Calculated properties

With DFT (r2SCAN), we obtain for Si-substituted Al0.75Sc0.25N in the rocksalt structure (cation-site occupancy: 12.5% Si, 4.17% compensating vacancies) (stress-free, one quasi-random Al28Sc12Si6N48 cell) (remark: not checked against measurements) a lattice constant a of 4.164 Å. Calculations on the reaction [C2H3O2]* + Hf(OtBu)4 → OtBu* + [C2H3O2]Hf(OtBu)3* (Hf(OtBu)4 = tetrakis(tert-butoxo)hafnium) at a full inhibitor layer of acetic acid (bound by AcOH + OH* → C2H3O2* + H2O; 6.7 per nm²), less one molecule per cell, on non-crystalline HfO2 with 6.7 surface OH groups per square nanometer (1.19 nm² cell, gas at 10 Pa) with transition-state theory on rev-vdW-DF2//r2SCAN+rVV10 (remark: not checked against measurements; crowded by its periodic images; from a constrained structure, not a true saddle; one patch of a glass that a learned potential made; other bonds change too; with estimated vibrations) yield a log k (base 10, k in s⁻¹) for the surface reaction from the adsorbed state at 250 °C of -7.0. With PBEsol on HSE06 geometries, we obtain for titanium-site iron in anatase TiO2 [#141] (charge -1, spin 5/2, about D2d symmetry, nucleus: O with 2 Ti at 1.90 to 1.91 Å and 1 Fe at 2.04 Å, 2.04 Å from the atom with the most spin, mean of 2 alike) an isotropic ¹⁷O hyperfine constant A_iso of -10.0 MHz, a ¹⁷O anisotropic hfi parameter (A∥ − a)/2 of -2.33 MHz, a ¹⁷O nuclear quadrupole coupling e²Qq/h of 0.93 MHz and an integrated spin magnetization in the atom's Voronoi volume of 0.132 electrons. Calculations on a 6-atom Sb cluster on monolayer h-BN (lowest form found, unreacted with the surface) with HSE06+D3(BJ)//r2SCAN+rVV10 (remark: the same calculation in r2SCAN+rVV10 missed its lab check) yield a binding energy per atom relative to isolated adatoms (positive = bound) of 2.19 eV, an Eb/n relative to isolated gas-phase atoms (positive = bound) of 2.43 eV and a dissociation energy into adsorbed 4-atom and 2-atom clusters of 1.51 eV. With DFT (r2SCAN), we obtain for N on O's site in a stack of monoclinic HfO2(010) between TiN(001) electrodes with 3.7 more O per nm² (10.0 Å from the electrode's outer plane at interface 1, in the monoclinic HfO2, at a site bonded to 3 Hf, 9.4×10¹³ per cm²) (remark: one site in one model; not checked against measurements) a formation energy with EF at the electrode Fermi level, relative to N2 and O2 molecules of 4.09 eV. With hybrid DFT (HSE06), we obtain for an O vacancy near the interface of SiO2 on polar 4H-SiC surfaces (0.9 Å into the amorphous SiO2 from interface 1, the Si face, (0001), of 4H-SiC against SiO2, total charge 0, reaction: Si-Si + H2O → Si-OH + H-Si) (remark: one path at one site in one model; the bonds that change differ from those named; an end point may not be fully relaxed; not checked against measurements) an energy difference between final and initial states, E_f − Ei of -0.27 eV. Calculations on Hf-doped wurtzite AlN with Hf on 18.8% of cation sites and charge-compensating vacancies on 6.25% of cation sites (stress-free, one quasi-random Al36Hf9N48 cell) with hybrid DFT (HSE06) (remark: the same calculation in r2SCAN+rVV10 missed its lab check) yield an in-plane optical dielectric constant (perpendicular to c) of 4.62 and an ε∞ parallel to c of 4.85. With HISS, we obtain for phosphorus-site oxygen in InP (net spin 0 μB at charge +1 and 1 μB at charge 0) a mass-weighted atomic displacement between the relaxed +1 and 0 charge states of 1.38 amu^½ Å and a max. atomic displacement, +1/0 of 0.05 Å.